With DFT (r2SCAN), we obtain for MAX-phase Zr2InN a formation energy of -1.22 eV/atom.
Calculations on a neutral vacancy on the sulfur sublattice in rhombohedral CuGeAsS in R3m, No. 160 with DFT (r2SCAN) yield a change of the net moment by a vacancy of 0.00 μB.
Calculations on epsilon-TiO with DFT (r2SCAN) yield a magnetic moment of 0.00 μB/atom.
Calculations on Sc2Ni5B4 in C2/m with DFT (r2SCAN) yield a density of 5.94 g/cm³, a cohesive energy of 5.58 eV/atom and a states at Fermi level of 0.446 per eV per atom.
Calculations on rhombohedral ErTaC2 in R-3m, No. 166 with DFT (r2SCAN) yield a shear modulus of 174 GPa and a Young's modulus of 416 GPa.
Calculations on Ca2RhSi2 in C2/m with DFT (r2SCAN) yield a volume of 20.6 Å³/atom.
With DFT (r2SCAN), we obtain for WBe3 in R-3m a bulk modulus of 201 GPa.
With HSE06, of the electrons alone, at long wavelengths, we obtain for AlSiCN in P3m1 a refractive index of 2.291 and a birefringence of 0.004.